| formula | symmetry | functional | calculated smallest direct gap [eV] |
|---|---|---|---|
| LaBiAl2O6 | I-42m, No. 121 | DFT (PBE) | 2.451 |